Task: estimate the r2SCAN result for Sc3Si5(11-20)/Si(001) interface with interstitial H (0.56×10¹⁴ per cm²) (remark: an idealized interface; this method failed its lab check).
Answer: interfacial segregation energy (Si bulk reference) -1.61 eV, E_seg (relative to bulk Sc3Si5) -0.01 eV and dopant-induced shift of the electron Schottky barrier 0.00 eV

Task: estimate the r2SCAN+rVV10 with HSE06 band edges result for PbSe(100) (Fm-3m) on an AlN(10-10) (P63mc) substrate.
Answer: band offset VBM(film) − VBM(substrate) 2.16 eV